[LDA] MgSn5O6 in Pm, No. 6, two-dimensional (2D) nanosheet, number of layers: 1: electron effective mass = 0.93 m_e
[LDA] Cd2ZnSeTe2 in Imm2, No. 44: electron effective mass = 0.04 m_e
[r2SCAN+D3(BJ)] 2H-WSSe: electron effective mass = 0.51 m_e
[LDA] Ge4NF4Cl in Cm, No. 8, two-dimensional (2D) nanosheet, 2-layer-thick film (remark: doubtful): electron effective mass = 5.42 m_e
[LDA] ordered In0.5Ga0.5ScO3 in R3, No. 146: electron effective mass = 0.43 m_e
[PBE] Te5Se in P2, No. 3 (remark: doubtful: the gap is so narrow that the bands may be inverted): electron effective mass = 0.07 m_e
[LDA] ordered Mg0.5Zn0.5Cl2 in C2/m, No. 12: electron effective mass = 0.41 m_e
[PBE] Na3AuO in Pm-3m: electron effective mass = 0.25 m_e
[optB88-vdW] MoSeTe in R3m: electron effective mass = 0.51 m_e
[revPBE+D3(BJ)] ordered Al0.25In0.25Ga0.5P0.75As0.25 in Pm, No. 6: electron effective mass = 0.23 m_e
[PBE+D3(BJ)] ordered Ga0.25Al0.75As in Cc, No. 9: electron effective mass = 0.10 m_e
[vdW-DF-C09] YLuO3 in C2/m, No. 12 (remark: doubtful): electron effective mass = 0.47 m_e
[r2SCAN] HfSnSi2O8 in Fmm2: electron effective mass = 0.99 m_e
[LDA] rhombohedral Bi2Se3, two-dimensional (2D) nanosheet, 2-layer-thick film: electron effective mass = 0.09 m_e
[LDA] ordered In0.5Ga0.5Se in R3m, No. 160, two-dimensional (2D) nanosheet, 2-layer-thick film: electron effective mass = 0.13 m_e
[vdW-DF-cx] ordered GeS0.5Se0.5 in P2_1/m, No. 11: electron effective mass = 0.24 m_e
[PBE+D3(BJ)] Bi3AsSe6 in Cm (remark: doubtful: the gap is so narrow that the bands may be inverted): electron effective mass = 0.32 m_e
[rSCAN] In2AlPAs2 in Cm, No. 8: electron effective mass = 0.07 m_e
[LDA] Bi2InSbS2Te4 in Pm, sheet, 1 layer (remark: doubtful): electron effective mass = 0.12 m_e
[PBE] Ba3Sr2Ta2Nb2O15 in P3m1, No. 156: electron effective mass = 0.80 m_e
[r2SCAN] GdSc2InO6 in P-3m1, No. 164: electron effective mass = 0.69 m_e
[r2SCAN] Sc3In2Ga3BAl3N12 in P3, No. 143: electron effective mass = 0.26 m_e
[LDA] ordered BiSbS1.5Te1.5 in Cm, No. 8 (remark: doubtful): electron effective mass = 0.22 m_e
[rev-vdW-DF2] YIn2Ga3N6 in P31m, No. 157: electron effective mass = 0.15 m_e